Formula	Functional	Remark	E_b for penetration through the sheet, from the landing site [eV]
one iridium atom on free-standing graphene with a double vacancy whose 4 edge atoms are replaced by oxygen	RPBE on r2SCAN+rVV10 geometries	not checked against measurements; a trap on the path costs more to leave	0.69